Calculated properties

otherwise clean Si(001)-2×1, reaction AsH2* → AsH* + H* (decomposition of an adsorbed fragment; the group's H moves to a surface Si atom that is two bonds from its site, and its As atom bonds to a surface Si atom that is two bonds from its site) at the two atoms of one dimer (Si-AsH2 and Si-H), 2.36 nm² cell by transition-state theory on r2SCAN+rVV10 (remark: this method missed its lab check on barriers; a bare dimer is flat rather than buckled in some state; a spin crossing wasn't calculated) => log10 of the rate constant of crossing the barrier in s⁻¹ (400 °C) 8.5, log10 of the rate constant of crossing the barrier in s⁻¹ (600 °C) 9.5, log10 of the rate constant of crossing the barrier in s⁻¹ (800 °C) 10.1, log10 of the rate constant of crossing the barrier in s⁻¹ (1000 °C) 10.6
β-Si3N4(0001) with 6.0 NH2 and 6.0 NH per nm², band of the antisymmetric N-H stretch of weakly hydrogen-bonded NH2 bonded to Si (one mode per cell) at the reacting site after the step N-H* + SiMe2(NMe2)2 → N-SiMe(NMe2)2* + CH4, 1.5 nm² cell by r2SCAN+rVV10 (remark: such values missed their lab check in r2SCAN+rVV10; the product may have lower forms; rough for a hydrogen-bonded group) => anharmonic wavenumber (Morse estimate) 3422 cm-1
perovskite SrTiO3 with 2 Nb for Ti and 1 Sr vacancy in 4 formula units, lowest arrangement found, stress-free, space group C2, pseudocubic axes a ≤ b ≤ c by GGA-PBEsol (remark: not checked against measurements) => lattice constant a 3.894 Å, lattice constant b 3.923 Å, lattice constant c 3.949 Å, volume per formula unit 60.33 Å³, mean bond angle at the anions that join octahedra 169.4 degrees
AlI⁻ formation by electron attachment to gas-phase AlBrI with loss of a neutral bromine atom by CCSD(T)//ωB97X-D3(BJ) (remark: not checked against measurements) => thermochemical threshold energy at 0 K 1.87 eV
Mo((CH3)3CN)2(N(CH3)2)2 adsorbed on Mo/N-terminated β-Mo2N(001) by detailed balance with unit sticking on rev-vdW-DF2 (remark: this method missed its lab check on binding energies) => log10 of the desorption rate constant in s⁻¹ (200 °C) -33.1, log10 of the desorption rate constant in s⁻¹ (300 °C) -23.0, log10 of the desorption rate constant in s⁻¹ (400 °C) -15.9
orthorhombic TiSi₂ [#70], interstitial cobalt atom by r²SCAN => Bader charge of Co -2.12 e, magnetic moment of Co 0.0 μB, relaxation volume 15.9 Å³, shortest Co-Si distance 2.05 Å, shortest Co-Ti distance 2.52 Å
InGaZnO₄ in the amorphous phase, O atom (bonded to 3 In and 1 Zn; 3.51 Å from the defect) at interstitial H (charge -1; as a hydroxyl; nearest metals In at 2.6 Å, Zn at 2.6 Å, Ga at 2.7 Å, In at 2.7 Å and In at 2.7 Å) by LAK on r2SCAN geometries (remark: such values missed their lab check; a learned potential made the glass; metals trap two of the electrons, and in HSE06 such forms are almost never as stable as charge +1) => quadrupole coupling C_Q of ¹⁷O -2.54 MHz
low quartz (SiO₂), complex formed by a gallium dopant on a silicon site and a carbon dopant on an oxygen site, charge -1, C1 symmetry, local vibrational mode: the only one, mainly a stretch of Si-C, in a phonon gap by r²SCAN => share of the mode's kinetic energy (on the defect's C) 0.43, share of the mode's kinetic energy (on a nearby O, the higher in share of 2 such) 0.17, share of the mode's kinetic energy (on a Si 1.78 Å from the defect's C) 0.14, share of the mode's kinetic energy (on a nearby O, the lower in share of 2 such) 0.07, angle of the motion from the c axis (for the defect's C) 49 degrees
amorphous mixed oxide of indium, gallium and zinc in the atomic proportions 5:1:6, O atom (bonded to 2 In and 1 Zn; to 2 In and 2 Zn without the defect; 2.21 Å from the defect) at an O vacancy holding one H (charge +1; as H on metal; the missing O was bonded to 2 In and 2 Zn; nearest metals Zn at 2.2 Å, In at 2.2 Å, Zn at 2.6 Å, Zn at 2.6 Å and In at 2.7 Å) by LAK on r2SCAN geometries (remark: such values missed their lab check; a learned potential made the glass) => quadrupole coupling C_Q of ¹⁷O 4.37 MHz
the gas-phase dissociative ionization e⁻ + SiCl(NHMe) → SiCl + NHMe⁺ (rearranged) + 2 e⁻ by r2SCAN-D4//ωB97X-D3(BJ) (remark: not checked against measurements) => thermochemical threshold energy at 0 K 10.27 eV
La_Hf at the 180° domain wall on (110) in polar orthorhombic Hf₀.₅Zr₀.₅O₂ (space group Pca2_1), with the tetragonal pattern reversed and the polar layers in register, cations ordered in planes that alternate along c, charge -1, defect at (0.5, 0.5, 0) of the non-polar parent's cell, one defect per 74 Å² of wall by PBEsol on r2SCAN+rVV10 geometries (remark: not checked against measurements; uncorrected for its images' field, which can attract the wall) => binding energy to the wall (positive if they attract) 0.320 eV, size of its energy difference between the two domains 0.000 eV
Te at the fcc Ag Σ5 (310)[001] symmetric tilt GB, solute coverage of one atom per 1.07 nm² by RPBE (remark: only its sign in r2SCAN was checked against measurements) => Rice-Wang change in the work of separation per solute atom (negative if embrittling) (solute at its most stable site on either fracture surface) -0.88 eV
anatase TiO2 [I41/amd], interstitial H next to interstitial H, charge +2, atom: Ti with 6 O at 1.90 to 2.20 Å, 2.6 Å from the defect by r2SCAN ΔSCF (remark: such values missed their lab check, which had only other elements) => core-level Ti 2p binding-energy shift (relative to the perfect crystal) 0.21 eV, initial-state part of the Ti 2p shift (relative to the perfect crystal) 0.20 eV, final-state (screening) part of the Ti 2p shift (relative to the perfect crystal) 0.01 eV
bilayer of α-In2Se3-type Ga2S3 (fourfold side up) on α-In2Se3-type Ga2S3 (fourfold side down) in AbBcA BcAaB stacking, atomic planes listed from the bottom, A/B/C for anions and a/b/c for cations by rev-vdW-DF2 (remark: not checked against measurements) => interlayer shear mode of rigid layers 17.5 cm-1, interlayer breathing mode of rigid layers 28.2 cm-1
a free-standing (101) film of 8 cation layers cut from polar orthorhombic (Pca21) HfO2, polar axis c, with 3 H2O taken up on each face and 1 × (H⁺ taken off on the positive face and H⁺ added on the negative face) per 36 Å² cell by r2SCAN+rVV10 (remark: not checked against measurements) => mean bond length of O bound to 3 cations (at the polarization's negative face) 2.11 Å, mean Bader charge of O bound to 3 cations (at the polarization's negative face) -1.31 e, mean bond length of OH bound to 1 cation (at the polarization's negative face) 2.05 Å, mean Bader charge of OH bound to 1 cation (at the polarization's negative face) -0.69 e, mean bond length of OH bound to 2 cations (at the polarization's negative face) 2.20 Å, mean Bader charge of OH bound to 2 cations (at the polarization's negative face) -0.70 e
NH₂CH₂CH₂N(a) → NHCH₂CH₂N(a) + H(a) on NiAl(110)-Al/Ni by optB88-vdW//rev-vdW-DF2 (remark: not checked against measurements) => reaction energy (each species adsorbed separately) 0.06 eV
CoSi₂(111) (bare, Si-Co-Si termination), Cl atom (bonded to Si of the surface) of reacted MoCl5 (split into Cl3Mo (on Co and Si), Cl (on Co and Si) and Cl (on Si)), adsorption density 0.91 nm⁻² by r2SCAN ΔSCF on r2SCAN+rVV10 geometries (remark: not checked against measurements; other products may be lower) => core-level Cl 2p3/2 binding-energy shift (relative to Cl bonded to H in gaseous HCl, after adding the adsorbate-free surface's work function) -3.80 eV, initial-state part of the Cl 2p3/2 shift (relative to Cl bonded to H in gaseous HCl, after adding the adsorbate-free surface's work function) 0.06 eV, final-state (screening) part of the Cl 2p3/2 shift (relative to Cl bonded to H in gaseous HCl, after adding the adsorbate-free surface's work function) -3.86 eV
pristine W(110), reaction Hf(NMe2)4 → C8H23HfN4* + H* (by C-H scission; Hf(NMe2)4 = tetrakis(dimethylamido)hafnium) at a full inhibitor layer of 1,2-ethanedithiol (bound by ethanedithiol → C2H4* + 2 S* + H2; 2.0 per nm²), in-plane cell area 1.48 nm² by r2SCAN+rVV10 (remark: not checked against measurements; the inhibitors move aside, over an unknown barrier) => transition-state energy (relative to the separated reactants) -0.70 eV, activation barrier (from the adsorbed state) 0.39 eV, shift of the transition-state energy by the inhibitor (inhibited less uninhibited surface, each at its best site) 2.92 eV, reaction energy (from the separated reactants to the adsorbed products) -1.31 eV
reaction ReBr₅⁺(g) → ReBr₄⁺(g) + Br(g) by ωB97M-V//ωB97X-D3(BJ) (remark: not checked against measurements; far from the other functionals) => dissociation energy at 0 K 0.67 eV
amorphous HfO₂ layer between (001)-oriented Ti₃AlC electrodes, O atom (bonded to 3 Hf at 1.98 to 2.27 Å; 4.3 Å into the amorphous HfO2 from the electrode's outer plane) in a stack by r2SCAN ΔSCF (remark: atoms' shifts narrowly missed their lab check; one small model of the interface; the stack's own moments are left out; the shift's zero is unsure by a few tenths of an eV) => core-level O 1s binding-energy shift (relative to the mean line 3 to 5.5 Å from the metal in the amorphous HfO2) -0.33 eV
amorphous mixed oxide of indium, gallium and zinc in the atomic proportions 2:1:1, Ga atom (bonded to 4 O; 3.01 Å from the defect) at an O vacancy holding two H (charge +2; as one H on metal and a hydroxyl; the missing O was bonded to 1 In, 1 Ga and 2 Zn; nearest metals In at 1.8 Å, Zn at 2.0 Å, Zn at 2.2 Å, Ga at 2.4 Å and Zn at 3.6 Å) by LAK on r2SCAN geometries (remark: such values missed their lab check; a learned potential made the glass; the sign means little, as η is near 1) => quadrupole coupling C_Q of ⁷¹Ga -8.9 MHz
amorphous In-Ga-Zn oxide (In:Ga:Zn = 10:1:1), hydroxyl's O at an O vacancy holding two H (charge +2) by r²SCAN (remark: such values missed their lab check; a learned potential made the glass) => size of the quadrupole coupling C_Q of ¹⁷O (mean over 4 sites) 5.20 MHz, size of the quadrupole coupling C_Q of ¹⁷O (lowest of 4 sites) 2.39 MHz, size of the quadrupole coupling C_Q of ¹⁷O (highest of 4 sites) 6.86 MHz, scatter (1σ) of the size of the quadrupole coupling C_Q of ¹⁷O (over 4 sites) 2.03 MHz
cubic Cu₃Au [#221], superlattice extrinsic SF lying in the (111) plane, two neighbouring planes each slipped by 1/3[1̄1̄2] by RPBE on r2SCAN geometries (remark: the same calculation in r2SCAN missed its lab check) => fault energy 33.8 mJ/m²
dissociative electron attachment to gas-phase NiPr₂ forming CH₃⁻ and CH₃CHNCH(CH₃)₂, parent molecule: diisopropylaminyl radical by B2GP-PLYP-D3(BJ)//ωB97X-D3(BJ) (remark: not checked against measurements) => thermochemical threshold energy at 0 K 0.73 eV